At the DFT (PBEsol) level, a (110) slab of La₂AuCu (about 8 Å thick (on the ordered crystal's own axes), with Ag for the outermost Au) shows a mean nearest-neighbour (NN) spacing of 2.854 angstrom, a vertical distance between the top and bottom atoms of 7.149 angstrom and a distance from a substituted site to the nearest host atom in the film of 2.633 angstrom.
According to r2SCAN meta-GGA, the (010) surface of NiWO4 (P21/c) (4.7 Å film) has a mean nearest-neighbour (NN) spacing of 1.836 angstrom, a film thickness measured between the outermost atomic centers of 4.742 angstrom and a closest atom–atom distance of 1.758 angstrom.